Computed values

At the DFT (PBEsol) level, a thin film exposing the (10-10) face of zirconium mononitride (~8 Å thick, outermost Zr replaced by W) shows an average DOS within approximately ±0.2 eV of the Fermi level of 0.631 states/eV per atom.
At the PBE+D3(BJ) level, a 2D sheet of 1T-niobium(IV) selenide [P-3m1] (3L) shows an average DOS within approximately ±0.2 eV of the Fermi level of 0.556 states/eV per atom.
At the DFT (PBEsol) level, Ni1 Pd1 Si2 [Pmc2$_1$] shows an average DOS within approximately ±0.2 eV of the Fermi level of 0.245 states/eV per atom.
At the DFT (PBEsol) level, the C1 Ge1 Si2 (11-20) surface [P3m1] (d$_{slab}$ = 3.4 Å) shows an average DOS within approximately ±0.2 eV of the Fermi level of 0.113 states/eV per atom.